First-principles data

According to MACE-MPA-0 (machine-learned potential), In5NAs2Sb2 (space group R3m) has a lowest ω_opt(Γ) (< 0 if imaginary) of 22.33 cm^-1.

At the MEAM (force field) level, tetragonal MnFe2Ni (space group P4/mmm) (remark: without LO-TO splitting) shows an ω_max(Γ) of 244 cm^-1.

According to SCAN+rVV10, MnBiAsO5 (space group P-1) has a theoretical minimum direct energy gap of 2.110 eV.

According to HSE06+D3, C4H4N8 (space group P21/c) (at 1.5 GPa) has a theoretical minimum direct energy gap of 3.518 eV.

At the DFT-LDA level, tetragonal Fe5SnAl4 (space group P4/mmm) shows a net magnetic moment μ of 0.23 μB per atom.

According to r²SCAN, ullmannite-type IrBiSe ([111] axis strained uniaxially by +1.6%) has a volume per atom of 21.5 Å3/atom.

At the GGA-PBEsol level, Y3In4Al2 (space group C2/m) shows a DOS within ~0.2 eV of EF of 0.367 states/eV per atom.

At the GGA-PBEsol level, CoPtCu5 (space group R3m) (+2.4% biaxial strain in the (0001) plane, other dimensions held) (remark: doubtful) shows an E(ε) − E(0) of 19.00 meV atom⁻¹.